Calculated properties

Q: What does r²SCAN + T-matrix and Boltzmann transport give for a Sn substitutional on C (Sn_C) in 4H-silicon carbide [P63mc, #186] (4H phase, 1×10²⁰ cm⁻³ neutral defects on C h sites) (remark: this method missed its lab check)?
A: The average rate of phonon scattering by defects at 2 THz from bond-stiffness changes alone is 0.12 ns⁻¹, the average rate of phonon scattering by defects at 3 THz from bond-stiffness changes alone is 0.64 ns⁻¹, the average rate of phonon scattering by defects at 4 THz from bond-stiffness changes alone is 2.2 ns⁻¹, the average rate of phonon scattering by defects at 6 THz from bond-stiffness changes alone is 19 ns⁻¹, the average rate of phonon scattering by defects at 8 THz from bond-stiffness changes alone is 190 ns⁻¹ and the average rate of phonon scattering by defects at 12 THz from bond-stiffness changes alone is 100 ns⁻¹.